Simulation summary

* ferroelectric orthorhombic ZrO2, Fe interstitial: r²SCAN (remark: this charge state isn't settled) d_min(Fe–O), q = +2 1.91 Å, d_min(Fe–O), q = 0 1.90 Å